DFT results

HSE06 predicts that missing O atom near the interface of amorphous Al₂O₃ with amorphous In₃GaZn₂O₈ (2.3 Å into the amorphous In3GaZn2O8 from interface 1, at a site bonded to 2 Ga + 1 Zn, Fermi level at the VBM of amorphous In3GaZn2O8, against O2 molecules) (remark: one site in one model; not checked against measurements) has a formation energy (charge 0) of 3.69 eV. rev-vdW-DF2 predicts that an adlayer of PtCp on Pt(111) (1.29 nm² cell) (remark: lies above a mixture of thinner and denser layers in rev-vdW-DF2) has a work function (1.6 per nm²) of 4.11 eV, a mean Bader charge per adsorbate (1.6 per nm²) of 0.28 e, a work function (2.3 per nm²) of 4.13 eV, a mean Bader charge per adsorbate (2.3 per nm²) of 0.02 e, a work function (3.9 per nm²) of 3.96 eV and a mean Bader charge per adsorbate (3.9 per nm²) of 0.03 e. HSE06 ΔSCF on r2SCAN+rVV10 geometries predicts that a C atom (in C4H12NO3Si; bonded to 3 H and N) of the adsorbed product of the step O-SiMe2(NMe2)* + O3 → O-SiMe2(NMeCH2-OOOH)* (earlier: SiMe2(NMe2)2 binds at O-H and loses NMe2 as HNMe2) on (101)-oriented α-cristobalite SiO₂ with a single-silanol surface concentration of 4.9 × 10¹⁴ cm⁻² (coverage 0.61 per nm²) (remark: not checked against measurements; the product may have lower forms) has a core-level C 1s binding-energy shift (relative to C bonded to 3 H and N in gaseous SiMe2(NMe2)2) of 0.55 eV. r2SCAN+rVV10 gives (dimethylamino)trimethylsilane adsorbed on HfO₂(-111) (monoclinic, hydroxylated, terminal OH 2.3/nm², bridging OH 2.3/nm²) (1.31 nm² cell) a change in the cell's dipole moment on adsorption (positive if its positive end points outward) of 0.42 e Å, a zero-point correction to the adsorption energy of 0.12 eV and a harmonic entropy of adsorption (250 °C, 1 bar) of -225 J/(mol K). PBEsol on r2SCAN+rVV10 geometries gives rutile TiO2 with 1 Be for Ti and 1 interstitial Be in 16 formula units (lowest arrangement found, stress-free, space group C2/m, the ideal rutile cell's axes a ≤ b) (remark: this method missed its lab check; the rutile cell is partly reconstructed; the rutile cell can't hold a distortion that may lower it) an optical permittivity along a of 6.68, an optical permittivity along b of 6.95 and an optical permittivity along c of 7.87. ωB97X-D3(BJ) gives gaseous CHFCl2⁺ (doublet, cation of: dichlorofluoromethane) a zero-point energy of 0.586 eV, a lowest harmonic wavenumber of 300 cm-1 and a highest harmonic wavenumber of 3187 cm-1. r2SCAN + a Boltzmann size-effect model predicts that D022 Pd₃Nb (averaged over orientations, single crystal with fully diffuse surfaces) (remark: not checked against measurements; its bulk resistivity comes from a calculation that missed its lab check) has a square-wire resistivity at 295 K (5 nm wide) of 44.1 μΩ cm, a square-wire resistivity at 295 K (10 nm wide) of 29.1 μΩ cm, a square-wire resistivity at 295 K (20 nm wide) of 21.3 μΩ cm and a square-wire resistivity at 295 K (50 nm wide) of 16.7 μΩ cm. r2SCAN+rVV10 predicts that clean RuAl(110) with adsorbed SiF₄ (coverage 1.00 per nm², intact) (remark: partly dissociated, with a bond stretched by over 18%; at best metastable, as a reacted form is lower in r2SCAN+rVV10) has a deformation energy of the surface of 0.24 eV, a deformation energy of the adsorbate of 5.15 eV, an interaction energy of the deformed adsorbate and surface of -5.90 eV, a nonlocal dispersion term of the adsorption energy of -0.35 eV, a zero-point energy change on adsorption of -0.04 eV and a highest harmonic wavenumber of the adsorbate of 917 cm-1. r2SCAN gives V_O near the a-SiO₂/a-InGaZnO₄ interface, model 2 (4.4 Å into the amorphous InGaZnO4 from interface 2, at a site bonded to 1 Ga + 1 In + 1 Zn, Fermi level at the VBM of amorphous InGaZnO4, against O2 molecules) (remark: one site in one model; a nearby site is lower; a lower state of another sort isn't counted; not checked against measurements) a formation energy (charge +1) of 2.15 eV. r2SCAN with HSE06 band edges predicts that a Sc_C center in 3C-silicon carbide (in the growth that favours it most, with chemical potentials relative to the elements of -1.22 eV for Sc and -0.06 eV for C) (remark: not converged with the cell's size; not checked against measurements) has a formation energy with Fermi level at valence band top (charge +2) of 6.38 eV, a formation energy with Fermi level at valence band top (charge +1) of 7.52 eV and a formation energy with Fermi level in mid gap of 8.61 eV. PBE0-D3(BJ)/SMD//B3LYP-D4 gives the aqueous oxidation of the Ge-Ge bond of GeF3-GeH3 (a cluster model of germanium) by HO2⁻ (3 further explicit waters, etchant at 1 mol/L, multistep oxidation) (remark: this method missed its lab check; no saddle was found, so a constrained structure stands in for it; in ωB97M-V/SMD it lies below a neighboring minimum, so is no barrier from that side) a Gibbs energy of the first transition state relative to the separated reactants (Ge-O forms, 25 °C) of 22.1 kJ/mol. transition-state theory on optB88-vdW//r2SCAN+rVV10 predicts that the reaction AlMe2(OiPr) → AlMe(OiPr)* + Me* (AlMe2(OiPr) = isopropoxodimethylaluminium) at a full inhibitor layer of butanethiol (bound by BuSH → C4H9S* + ½ H2; 6.1 per nm²) on bare Cu(111) (1.48 nm² cell, gas at 10 Pa) (remark: not checked against measurements; from a constrained structure, not a true saddle; the inhibitors move aside, over an unknown barrier; with estimated vibrations) has a log10 of the rate constant of the reaction from the adsorbed state in s⁻¹ (250 °C) of -34.3. RPBE//rev-vdW-DF2 predicts that the elementary step SiCl₂OH* + * → SiClOH* + Cl* on tetragonal MoSi₂(112) with Si termination (remark: the saddle has no imaginary mode on a rigid slab) has an activation barrier from the adsorbed reactant of 0.14 eV. r2SCAN gives an O atom (bonded to 3 In and 1 Ga; 2.99 Å from the defect) at interstitial H (charge -1; as a hydroxyl; nearest metals Ga at 2.4 Å, In at 2.5 Å, In at 2.8 Å, In at 3.2 Å and Zn at 3.3 Å) in non-crystalline InGaZnO₄ formed by cooling at 3 kelvin per picosecond (remark: such values missed their lab check; a learned potential made the glass; it may ionize in a larger cell; metals trap two of the electrons, and in HSE06 such forms are almost never as stable as charge +1; includes a lasting rearrangement of the glass; the sign means little, as η is near 1) a quadrupole coupling C_Q of ¹⁷O of 1.14 MHz and a field-gradient asymmetry η of 0.92. transition-state theory on rev-vdW-DF2//r2SCAN+rVV10 gives bis(ethylcyclopentadienyl)ruthenium adsorbed on a full inhibitor layer of methanesulfonic acid (bound by MeSO3H + NH2* → CH3SO3* + NH3; 3.4 per nm²) on non-crystalline Si₃N₄ with 4.3 surface NH₂ and 4.3 surface NH per square nanometer (1.16 nm² cell, gas at 10 Pa) (remark: not checked against measurements; one patch of a glass that a learned potential made; the slab has a lower form; with estimated vibrations) a log10 of the equilibrium fractional coverage by the intact molecule, ignoring reactions (250 °C) of -8.6. ωB97M-V/SMD//B3LYP-D4 gives Ga–O bond cleavage in Ga(OH)₂(H₂O)-OGa(OH)₂(H₂O) (a cluster model of Ga₂O₃) by HF₂⁻ in aqueous solution (3 further explicit waters, etchant at 1 mol/L, a path on which the metal first binds the new group) (remark: this method missed its lab check; the change with temperature is unreliable; rough, as its top isn't a saddle; the metal has fewer neighbors than in many solids, so may react far more easily than its film; the metal may hold too few waters; ωB97M-V's barriers on metals are below measured ones; forms with a further bridge, which can be much lower, were left out) a Gibbs energy barrier at 80 °C (largest rise from the reactants or any minimum reached first) of 24.4 kJ/mol and a log10 of the Eyring rate per bond in s⁻¹ (80 °C, 1 mol/L of etchant) of 9.3. RPBE on rescaled r2SCAN geometries predicts that a free-standing (111) slab, 1.73 nm thick, of NiAl (nickel monoaluminide) (Pm-3m, cubic) (21 atomic layers, both faces Al-terminated) (remark: this method missed its lab check on elements' work functions) has a work function of 4.21 eV. r2SCAN on r2SCAN+rVV10 geometries predicts that a surface N atom (bonded to 4 Ta, and to Al of the adsorbate; 0.3 Å above the adsorbate-free surface's top heavy atom) beside intact adsorbed AlCl3 on clean (100) facet of the cubic polymorph of TaN (distorted structure) (coverage 0.65 per nm²) (remark: the thin slab distorts; the surface is metastable, as it has a lower form) has a Bader charge of N (ground state) of -1.87 e and a Bader charge of N (with the core hole, counting its charge) of -1.54 e. HSE06 gives substitutional P at a Si dangling-bond site back-bonded to three N atoms near the SiO₂/Si₃N₄ interface (6.8 Å into the amorphous Si3N4 from interface 1) (remark: one site in one model; this method missed its lab check) an isotropic P-31 hyperfine coupling of the atom with the most spin (charge state -1) of 177.2 MHz. r2SCAN-D4//PBE0-D3(BJ) predicts that the gas-phase reaction Ru(CO)3 → Ru(CO)2 + CO (remark: this method missed its lab check; a ground state's spin is unsure) has a bond dissociation enthalpy at 298 K of 185.5 kJ/mol. harmonic transition-state theory on optB88-vdW//rev-vdW-DF2 gives the reaction Sc(Cp)* + H* → Sc* + CpH* on Sc/Si-terminated ScSi(010) (axes c < a < b) (remark: the same calculation in rev-vdW-DF2 missed its lab check on barriers; the program warned about an electronic state; the saddle is only one stage's, and another may be higher; DFT didn't follow the whole path) a log10 of the forward rate constant in s⁻¹ (200 °C, per site at unit coverages) of -10.5, a log10 of the forward rate constant in s⁻¹ (300 °C, per site at unit coverages) of -6.4, a log10 of the forward rate constant in s⁻¹ (400 °C, per site at unit coverages) of -3.6 and a log10 of the backward rate constant in s⁻¹ (300 °C, per site at unit coverages) of 9.7. r2SCAN+rVV10 predicts that AsH3 adsorbed on clean silicon (100) surface with p(2×2) ordering of buckled dimers (1.18 nm² cell) has a molecular adsorption energy (negative if bound) of -1.00 eV. r2SCAN predicts that polar orthorhombic (Pca21) ZrO2 with Ge on 3.12% of the cation sites and uncompensated vacancies on 1.56% of the O sites (stress-free, one quasi-random Zr31GeO63 cell, single domain, axis 1 the long one and 3 along the polarization as counted from fluorite) (remark: not checked against measurements) has an elastic constant C44 of 82 GPa, an elastic constant C55 of 77 GPa and an elastic constant C66 of 109 GPa. harmonic transition-state theory on r2SCAN+rVV10//rev-vdW-DF2 predicts that CHOH* dissociation into CH* and OH* on the Al/Ir-terminated IrAl(110) surface (remark: the same calculation in rev-vdW-DF2 missed its lab check on barriers) has a log10 of the forward rate constant in s⁻¹ (200 °C) of 7.8, a log10 of the forward rate constant in s⁻¹ (300 °C) of 8.7, a log10 of the forward rate constant in s⁻¹ (400 °C) of 9.3 and a log10 of the backward rate constant in s⁻¹ (300 °C, per site at unit coverages) of 5.3.